Computed values

formula  symmetry  theory  calculated band gap with SOC [eV]  expt.
InSb  F-43m  DFT-HSE06  0.09  band gap 0.17 eV (zincblende, 300 K)
ZnGeN2  Pna2_1  DFT-HSE06  3.29  ZnGeN2 (orthorhombic, Pna21): band gap 3.3 eV